| Compound | Symmetry | Case | Method | Result |
|---|---|---|---|---|
| Ag2SiSSe2 | Cmc21 | - | PET-OMAD-S (machine-learned potential) | Voigt–Reuss–Hill shear modulus 15.77 GPa; Young's modulus E in the Hill approximation 43.10 GPa; highest Gamma-point phonon wavenumber of the calculated cell 456.8 cm^-1; ν (Hill average) 0.366; polycrystalline longitudinal elastic wave velocity v_l 3.742 km/s; transverse sound velocity v_t of the polycrystalline aggregate 1.718 km/s |
| Cs2SnF6 | Fm-3m | K_Cs, 12.5% K | HSE12 | calculated largest gap near E_F 8.700 eV; calculated energy gap between occupied and unoccupied states 8.700 eV |
| InSiS3 | C2/m | sheet, 2 layers | r2SCAN+rVV10 | ionization energy 6.29 eV |
| TaW3S5Se3 | P1 | neutral S vacancy (site 2 of 5), 24-atom cell, from the pure elements | rVV10 | formation enthalpy 3.12 eV |
| AgAsO3 | C2/m | - | MACE-MPA-0 (machine-learned potential) | Voigt–Reuss–Hill shear modulus 29.89 GPa; Young's modulus E in the Hill approximation 81.73 GPa; ν (Hill average) 0.367; polycrystalline longitudinal elastic wave velocity v_l 4.908 km/s; transverse sound velocity v_t of the polycrystalline aggregate 2.247 km/s; Θ_D (elastic) 321.1 K |
| (010) ErPt surface | Pnma | 4.4 Å film | GGA-PBEsol | E_surf 1.31 J/m² |
| (100) KGeF3 surface | P21/m | 13.5 Å film | SevenNet-l3i5+D3(BJ) (machine-learned potential) | E_surf 0.29 J/m² |
| ordered Sn0.125Si0.375Ge0.5 | Fmm2 | neutral Vac_Sn, 32-atom cell, from the pure elements | GGA-PBEsol | formation enthalpy 2.53 eV |